{"compound": "anatase titanium dioxide", "space_group": "I41/amd, no. 141", "system": "argon in an interstitial position (Ar_i)", "method": "HSE", "remark": "the carriers may be the host's own; a lower state may be missing; the guest may have taken a host atom's site; the host's gap is unsure; this method missed its lab check", "transition level above valence band (+2/0) [eV]": 2.22, "transition level below conduction band (+2/0) [eV]": 1.46}
{"compound": "wurtzite indium nitride", "system": "titanium on the indium site (Ti_In)", "method": "HSE06 + a hydrogenic model with r2SCAN's band mass", "remark": "an unsure finite-size correction; less sure for a partly filled d or f shell; this method missed its lab check", "transition level above valence band (+1/0) [eV]": 0.68, "transition level below conduction band (+1/0) [eV]": 0.00}
{"compound": "sinoite (disilicon dinitride oxide)", "system": "iron on the silicon site (Fe_Si), lowest-energy structure taken separately for each charge", "method": "HSE", "remark": "not checked against measurements", "transition level above valence band (-1/-2) [eV]": 4.64, "pressure coefficient of the transition level's height above the valence band (-1/-2) [meV/GPa]": 25, "pressure coefficient of the transition level's depth below the conduction band (-1/-2) [meV/GPa]": 33}
{"compound": "cubic yttrium oxide", "space_group": "Ia-3, no. 206", "system": "silicon on the yttrium site (Si_Y), lowest-energy structure taken separately for each charge", "method": "r²SCAN", "remark": "not checked against measurements", "transition level above valence band (+2/+1) [eV]": 0.03, "pressure coefficient of the transition level's height above the valence band (+2/+1) [meV/GPa]": -13, "pressure coefficient of the transition level's depth below the conduction band (+2/+1) [meV/GPa]": 41}